DFT results

At the rev-vdW-DF2 level, SiH4 adsorbed on the CH3O-precovered Si-terminated TaSi2(10-12) surface (7.9 CH3O/nm²) (surface cell area 1.53 nm²) (remark: the surface itself rearranges; the layer rearranges into a lower form than its reference; an adsorbed state may be short-lived; it may split as it lands; the layer has a lower arrangement that the search missed; the search may have missed a lower arrangement of the layer; may include a further rebuilding of the surface) shows an internal Si-H bond length of the adsorbate of 1.49 Å.